Simulation summary

Task: estimate the PBEsol (partly with r²SCAN force constants) + T-matrix and Boltzmann transport result for a germanium-for-silicon substitution (Ge_{Si}) in beta-Si3N4 (uncharged defects at 1E20/cm3, mean over crystal directions) (remark: the same calculation in r2SCAN missed its lab check; this method makes the pure crystal's conductivity far too high).
Answer: lattice thermal conductivity at 200 K 128 W/(m K), lattice thermal conductivity at 400 K 68.4 W/(m K) and lattice thermal conductivity at 600 K 47.3 W/(m K)

Task: estimate the PBEsol (partly with r²SCAN force constants) + T-matrix and Boltzmann transport result for a nitrogen-for-oxygen substitution (N_{O}) in baddeleyite-type HfO2 (O site with CN = 3, q = -1, defect conc. 1E20/cm3, excl. free-carrier scattering, direction-averaged) (remark: the same calculation in r2SCAN missed its lab check on dopants that give free carriers; the defect's scattering is probably a little low; the host's anharmonic force constants fit less well than usual).
Answer: lattice thermal conductivity at 200 K 21.0 W/(m K), lattice thermal conductivity at 400 K 9.32 W/(m K) and lattice thermal conductivity at 600 K 6.22 W/(m K)

Task: estimate the HSE06 (partly with r²SCAN force constants) + T-matrix and Boltzmann transport result for a vacant N lattice site in AlN (+3 charge state, 1 × 10²⁰ defects per cm³, excluding scattering by free carriers, isotropic average) (remark: the same calculation in r2SCAN missed its lab check on dopants that give free carriers; the defect's scattering is probably a little low; a lower structure may have been missed; this charge state may not be the stable one).
Answer: lattice thermal conductivity at 200 K 206 W/(m K), lattice thermal conductivity at 400 K 109 W/(m K) and lattice thermal conductivity at 600 K 77.9 W/(m K)

Q: What does r²SCAN + T-matrix and Boltzmann transport give for a lithium-for-silicon substitution (Li_{Si}) in 4H-SiC (4H structure, k site of the Si sublattice, charge state 0, 2S = 3, n_def = 1e20 cm⁻³, isotropic average) (remark: this method missed its lab check; leaves out scattering by the defect's spin or reorientation; the change in the bonds probably reaches beyond the atoms calculated)?
A: The lattice thermal conductivity at 200 K is 314 W/(m K), the lattice thermal conductivity at 400 K is 140 W/(m K) and the lattice thermal conductivity at 600 K is 96.1 W/(m K).